Calculated properties

When the reaction [C2F3O2]* + Ru(tmm)(CO)3 → [C2F3O2]Ru(tmm)(CO)2* + CO (Ru(tmm)(CO)3 = tricarbonyl(trimethylenemethane)ruthenium) at a full inhibitor layer of CF3COOH (bound by CF3COOH → C2O2F3* + ½ H2; 5.6 per nm²) on clean TiN(100) (1.78 nm² periodic slab model) is calculated with r2SCAN+rVV10 (remark: not checked against measurements; from a constrained structure, not a true saddle; its electronic state is in doubt), the surface reaction barrier starting from the adsorbed state is 7.73 eV.

We ran rev-vdW-DF2//r2SCAN+rVV10 on the reaction O-H* + Hf(NEtMe)4 → O-Hf(NEtMe)3* + HNEtMe (Hf(NEtMe)4 = tetrakis(ethylmethylamido)hafnium) at a full inhibitor layer of trimethoxy(propyl)silane (bound by Si(nPr)(OMe)3 + H* → SiC5H13O2* + CH4O; 2.8 per nm²), less one molecule per cell, on amorphous SiO2 surface with an OH density of 4.1 nm⁻² (1.45 nm² periodic slab model) (remark: not checked against measurements; crowded by its periodic images; from a constrained structure, not a true saddle; one patch of a glass that a learned potential made; the slab has a lower form) and found that its surface reaction barrier starting from the adsorbed state is 0.21 eV.

When the reaction H2S(g) → SH* + H* (dissociative adsorption; SH goes to the In atom and H to the P atom) at two top atoms that surface each other across a trough (bare In and bare P) on bare InP(110) (computational cell spanning 1.47 nm^2) is calculated with rev-vdW-DF2//r2SCAN+rVV10 (remark: r2SCAN+rVV10 missed its lab check on barriers), the E_act (adsorbed reactants → TS) is 0.19 eV, the ΔE‡ relative to separated reactants is -0.63 eV and the reverse activation energy is 0.22 eV.

We ran HSE06-D3(BJ)//r2SCAN+rVV10 with a CCSD(T) cluster correction on the etch step (*Si)GeBr3 + HF(g) → *SiH + GeBr3F(g) (HF breaking the last Ge-Si back bond) on Si(111) with one H on each top Si atom (in-plane supercell area: 1.15 nm2) (remark: r2SCAN+rVV10 missed its lab check on barriers; a lower path may exist) and found that its E(TS) − E(adsorbed state) is 2.79 eV, its energy of the transition state relative to the isolated reactants is 2.59 eV and its reverse activation energy from the adsorbed products is 2.43 eV.

When the reaction Cl* + Ge2H6 → H* + GeH2(GeH3)Cl on Cl-terminated Si0.5Ge0.5(100)-(2×1) (one Cl per dimer atom) (1.22 nm² periodic slab model) is calculated with ωB97M-V//r2SCAN+rVV10 (remark: r2SCAN+rVV10 missed its lab check on barriers; a lower path may exist; a lower, reacted state exists; one random arrangement of the alloy), the surface reaction barrier starting from the adsorbed state is 1.49 eV.

When the ligand transfer Cl* + H(Me2amd) → Me2amd* + HCl (Me2amd = N,N'-dimethylacetamidinate), which hands Me2amd to a top Cu atom (originally bonded to 3 Cl) on CuCl(110) (1.60 nm² cell) is calculated with r2SCAN+rVV10 (remark: this method missed its lab check on barriers; a higher saddle may lie on the way; the whole slab distorted, so it may not be the real surface), the E(TS) − E(adsorbed state) is 1.46 eV, the energy of the transition state relative to the isolated reactants is 0.02 eV and the activation energy of the reverse reaction, measured from an intermediate is 0.51 eV.

When the reaction O-H* + MoOF4 → O-MoOF3* + HF on β-Si3N4(0001) with 6.0 OH and 6.0 NH per nm² (1.50 nm² cell) is calculated with rev-vdW-DF2//r2SCAN+rVV10 (remark: r2SCAN+rVV10 missed its lab check on barriers; from a constrained structure, not a true saddle; includes a surface proton's move; the slab has a lower form), the surface reaction barrier starting from the adsorbed state is 1.10 eV.

We ran HSE06-D3(BJ)//r2SCAN+rVV10 on the reaction SiH4(g) + Cl* → H* + SiH3Cl(g) (exchange with a surface group; the two bonds swap partners) at a surface Ge atom on chlorine-passivated germanium (110) surface (1.36 nm² simulation cell) (remark: not checked against measurements; includes the strain of a crowded layer) and found that its barrier height referenced to the adsorbed state is 1.83 eV, its apparent activation energy (TS relative to the separated reactants) is 1.66 eV, its reverse activation energy from the adsorbed products is 2.56 eV and its effective energy barrier including the desorption step (largest climb from any state to any later state) is 1.83 eV.